DFT results

## antifluorite diiridium phosphide
PET-OMat-S (machine-learned potential) results
longitudinal speed of sound in a polycrystal: 4.880 km/s
transverse speed of sound in a polycrystal: 2.223 km/s
elastic Debye temperature: 305.5 K

## BaSrHf2O6 in Fm-3m
MACE-MPA-0 (machine-learned potential) results
energy relative to the P4/mmm order with 33% unlike pairs: 3.258 meV/atom

## zirconium orthogermanate (ZrGeO₄) in No. 14
PBEsol results
electron effective mass: 0.48 electron masses

## HfTiGe2 in Pmma, +3.6% biaxial strain in the (001) plane, other dimensions held
PBEsol results
density of states within about 0.2 eV of the Fermi level: 0.533 states/eV per atom
mean in-plane stress, positive in tension: 10.29 GPa

## Ga₂InP₃ in No. 156, ε_biax = -2.25% in the (0001) plane, all other strains zero
r2SCAN results
hole mass (harmonic mean over directions): 0.260 m_e

## MoV₃Se₈ in No. 12, -1.6% equibiaxial strain in (001)
PBEsol results
lattice constant a: 10.67 Å
lattice constant b: 6.469 Å
lattice constant c: 6.270 Å
density: 6.760 g/cm³
mean distance to the nearest neighbour: 2.446 Å
shortest distance from Se to its first shell of neighbours: 2.434 Å

## MoGeSi in No. 62
PBEsol results
density of states within about 0.4 eV of the Fermi level: 0.123 states/eV per atom

## NaSrIn₃P₄ in No. 215
MACE-MPA-0 (machine-learned potential) results
lowest optical phonon at the zone centre (negative if imaginary): 51.67 cm⁻¹

## In2GaAlO6 in R3
PBEsol results
electron effective mass: 0.22 electron masses

## ordered W₀.₅Mo₀.₅O₂ in No. 187, under uniaxial strain of +1% in the [11̄00] direction
r2SCAN+rVV10 results
energy relative to the unstrained cell: 1.541 meV/atom
uniaxial stress, positive in tension: 4.573 GPa

## rhombohedral moly disulfide, ε_biax = +2.25% in the (0001) plane, all other strains zero
LDA results
lowest optical phonon at the zone centre (negative if imaginary): 286.7 cm⁻¹

## scandium sesquitelluride (Sc₂Te₃), two-dimensional crystal, uniaxial Δa/a0 = +2% at fixed transverse dimensions, with a the shortest lattice vector
PBE results
ionization energy: 5.35 eV

## Pt₅InAs in No. 123
PET-OMat-S (machine-learned potential) results
lowest optical phonon at the zone centre (negative if imaginary): 60.90 cm⁻¹

## SnAlS₂F in No. 123
revPBE results
volume: 17.8 Å³ per atom

## ordered Mg₀.₅Zn₀.₅SnO₃ in No. 146
SevenNet-0 (machine-learned potential) results
volume: 11.8 Å³ per atom

## Sn₅Ge₂Si₅ in No. 25
PBEsol results
lattice constant a: 4.170 Å
lattice constant b: 4.199 Å
lattice constant c: 17.87 Å
density: 4.666 g/cm³
mean distance to the nearest neighbour: 2.527 Å

## Ge₃Hf₃N₈ in No. 9
SevenNet-0 (machine-learned potential) results
remark: without LO-TO splitting
highest zone-center phonon: 809 cm⁻¹

## CoAgZn2 in P4/mmm, -1% biaxial strain in the (001) plane
PBE results
lowest optical phonon at the zone centre (negative if imaginary): 87.32 cm⁻¹

## Pt₂Si₃C₃Sn₂ in No. 156
rVV10 results
volume: 15.5 Å³ per atom

## YFe₃ in No. 166, -1.6% equibiaxial strain in (0001)
PBE results
volume: 14.8 Å³ per atom

## GaAlAs2 in F-43m
PET-MAD-S 1.6 (machine-learned potential) results
energy relative to the R3m order: -0.178 meV/atom

## Sr₂BiTaO₆ in No. 25
rVV10 results
calculated band gap: 1.68 eV

## Al8P7As in Cm, +2% biaxial strain in the (010) plane
PBE+D3(BJ) results
remark: doubtful
hole mass (harmonic mean over directions): 0.379 m_e

## HfSi₄C₅ in No. 82
GFN1-xTB (tight binding) results
bulk modulus: 178 GPa

## Al₂GaAs₃ in No. 119, +3% equibiaxial strain in (110)
PBEsol+D3 results
volume: 23.5 Å³ per atom

## Cd₂MgSSe₂ in No. 119
r2SCAN results
elastic constant C13: 47.23 GPa
elastic constant C33: 64.83 GPa
elastic constant C44: 24.21 GPa
Poisson's ratio (Hill average): 0.360
longitudinal speed of sound in a polycrystal: 4.082 km/s
transverse speed of sound in a polycrystal: 1.911 km/s

## GaAlO₃ in No. 155, -3.6% equibiaxial strain in (101̄0)
MACE-MPA-0 (machine-learned potential) results
volume: 8.9 Å³ per atom

## HfW2S3Se3, sheet
PBEsol results
remark: doubtful
electron affinity: 5.35 eV

## ordered Sn₀.₅Ge₀.₅Te in No. 166
TPSS results
remark: doubtful: it includes the strain energy of another functional's geometry
formation energy: -0.19 eV per atom

## rhombohedral germanium(II) selenide in No. 160, +1% equibiaxial strain in (0001)
PET-MAD-S 1.6 (machine-learned potential) results
remark: doubtful: it relaxed to a cell whose proportions differ from the given one's by over 8%
lowest optical phonon at the zone centre (negative if imaginary): 118.8 cm⁻¹

## Ti₂N₂O in No. 36, under uniaxial strain of +2% in the [100] direction
PBE results
calculated smallest direct gap: 2.085 eV

## IrRhCo8 in P3m1, -0.75% biaxial strain in the (0001) plane
PBE results
magnetic moment: 1.40 μB per atom